Calculated properties

Calculations on the reaction HfCp2Cl2 → Hf(C5H5)2Cl* + Cl* (opening one of the surface's Si-Si bonds; HfCp2Cl2 = dichlorobis(cyclopentadienyl)hafnium) on H-capped silicon (100)-(2×1) surface, one H on each atom of the dimers (1.18 nm² cell, gas at 10 Pa) with transition-state theory on rev-vdW-DF2//r2SCAN+rVV10 (remark: this method missed its lab check on sticking probabilities; a lower path may exist; the product can fall back, so it assumes a further step that takes 1 s; the saddle may be that of another motion; with estimated vibrations) yield a log10 of the net turnover frequency in s⁻¹ at 150 °C, neglecting competing reactions of -20.9, a log10 of the net turnover frequency in s⁻¹ at 250 °C, neglecting competing reactions of -17.4, a log10 of the net turnover frequency in s⁻¹ at 350 °C, neglecting competing reactions of -16.4 and a log10 of the net turnover frequency in s⁻¹ at 450 °C, neglecting competing reactions of -16.1.